DFT results

Pd on B's site in zinc-blende BP in F-43m was studied in DD-RSH-CAM, where its lowest stable defect charge state equals -1 e.